DFT results

* Y4AuAl3(110) (space group P4/mmm, no. 123), 7.6 Å thin film: HSE06 density of states within about 0.2 eV of the Fermi energy 0.688 states/eV per atom
* VMoP2(10-10) (space group P-3m1, no. 164), 8.1 Å thin film: AM05 density of states within about 0.2 eV of the Fermi energy 0.737 states/eV per atom
* TaPdNiTe3 (space group P21/m), sheet, 2 layers: r2SCAN density of states within about 0.2 eV of the Fermi energy 0.342 states/eV per atom
* IrGa2O6, (010) film, ~10 Å thick, indexed on the ordered crystal's axes, outermost O replaced by S: PBEsol density of states within about 0.2 eV of the Fermi energy 0.550 states/eV per atom, spin polarisation in the vicinity of the Fermi level 0.10 %, largest on-site spin moment 0.091 Bohr magnetons
* Zr2TiSi2(100) (space group P4/mbm, no. 127), 13.6 Å thin film: GAM density of states within about 0.2 eV of the Fermi energy 1.020 states/eV per atom
* SrCoRuGe2(100) (space group I-4m2, no. 119), 4.1 Å thin film: r²SCAN+rVV10 density of states within about 0.2 eV of the Fermi energy 0.485 states/eV per atom, spin polarisation in the vicinity of the Fermi level 6.82 %, largest on-site spin moment 1.797 Bohr magnetons
* Ti5Te (space group Cmmm, no. 65): r²SCAN+SOC density of states within about 0.2 eV of the Fermi energy 1.157 states/eV per atom
* Ca2NiC2(010) (space group P-3m1, no. 164), 6.6 Å thin film: vdW-DF-C09 density of states within about 0.2 eV of the Fermi energy 0.407 states/eV per atom
* BaFe2Se4(100) (space group I4/m, no. 87), 7.7 Å thin film: MVS density of states within about 0.2 eV of the Fermi energy 0.587 states/eV per atom, spin polarisation in the vicinity of the Fermi level 38.23 %, largest on-site spin moment 3.389 Bohr magnetons
* Ag8Ge(100) (space group I4/mmm, no. 139), 17.2 Å thin film: BEEF-vdW density of states within about 0.2 eV of the Fermi energy 0.299 states/eV per atom
* Sc4Pd2AuGa (space group R-3m): MS1 density of states within about 0.2 eV of the Fermi energy 0.575 states/eV per atom
* LaSc2Al2 (space group P4/mbm), (100) surface, 12.8 Å film: r²SCAN+D3(BJ)-ATM+SOC density of states within about 0.2 eV of the Fermi energy 1.017 states/eV per atom
* PdSn(11-20) (space group P63/mmc, no. 194), 8.1 Å thin film: r²SCAN+SOC (remark: doubtful) density of states within about 0.2 eV of the Fermi energy 0.516 states/eV per atom
* Ta6RhPt5 (space group Immm), (001) surface, 17.8 Å film: PBEsol density of states within about 0.2 eV of the Fermi energy 0.737 states/eV per atom
* CoNiSi4(100) (space group Pmmn, no. 59), 7.5 Å thin film: r2SCAN density of states within about 0.2 eV of the Fermi energy 0.397 states/eV per atom
* SrCa3Zn2 (space group P4/mmm), (101) surface, 14.3 Å film: r²SCAN+D3(BJ)-ATM (remark: doubtful) density of states within about 0.2 eV of the Fermi energy 0.961 states/eV per atom
* Au3In(001) (space group Pmmn, no. 59), 15.4 Å thin film: optB88-vdW density of states within about 0.2 eV of the Fermi energy 0.307 states/eV per atom
* In2Au2Sn(10-10) (space group P-3m1, no. 164), 11.9 Å thin film: HSE06 density of states within about 0.2 eV of the Fermi energy 0.396 states/eV per atom
* V4C3 (space group R-3m): LDA density of states within about 0.2 eV of the Fermi energy 0.497 states/eV per atom
* SrMnGe(100) (space group P4/nmm, no. 129), 7.9 Å thin film: HSE06 density of states within about 0.2 eV of the Fermi energy 0.225 states/eV per atom, spin polarisation in the vicinity of the Fermi level 44.23 %, largest on-site spin moment 3.501 Bohr magnetons
* Ta2Mo3 (space group P4/mmm): LDA density of states within about 0.2 eV of the Fermi energy 0.552 states/eV per atom
* TiAlN2(11-20) (space group R-3m, no. 166), 5.8 Å thin film: PBEsol density of states within about 0.2 eV of the Fermi energy 0.491 states/eV per atom
* PuPt2Si2 (space group P4/nmm), (100) surface, 8.4 Å film: SOGGA (remark: not the ground state) density of states within about 0.2 eV of the Fermi energy 2.171 states/eV per atom, spin polarisation in the vicinity of the Fermi level 81.69 %, largest on-site spin moment 5.237 Bohr magnetons
* Ta3W3Mo2(100) (space group Immm, no. 71), 8.0 Å thin film: vdW-DF3-opt2 density of states within about 0.2 eV of the Fermi energy 1.027 states/eV per atom
* YInSn(11-20) (space group P3m1, no. 156), 11.4 Å thin film: TASK density of states within about 0.2 eV of the Fermi energy 0.494 states/eV per atom
* Nb3WMo2(100) (space group Cmmm, no. 65), 4.5 Å thin film: r2SCAN density of states within about 0.2 eV of the Fermi energy 1.194 states/eV per atom
* HfGe2 (space group Cmcm), (100) surface, 3.8 Å film: r2SCAN (remark: doubtful) density of states within about 0.2 eV of the Fermi energy 0.587 states/eV per atom
* AgCu3(110) (space group P4/mmm, no. 123), 9.5 Å thin film: HSE03 density of states within about 0.2 eV of the Fermi energy 0.214 states/eV per atom
* Ca2Pd6Sn(0001) (space group P-3m1, no. 164), 11.9 Å thin film: WC density of states within about 0.2 eV of the Fermi energy 0.307 states/eV per atom
* Nb2CSe2 (space group P-3m1, no. 164): r2SCAN density of states within about 0.2 eV of the Fermi energy 0.196 states/eV per atom
* VNiSi(100) (space group Pnma, no. 62), 11.8 Å thin film: PBEsol (remark: doubtful: the cells may be in different spin or electronic states, so their differences needn't come from the stated change) density of states within about 0.2 eV of the Fermi energy 1.013 states/eV per atom
* LaAuZn2 (space group Cmcm), (001) surface, 13.5 Å film: r²SCAN+D3(BJ)-ATM density of states within about 0.2 eV of the Fermi energy 0.663 states/eV per atom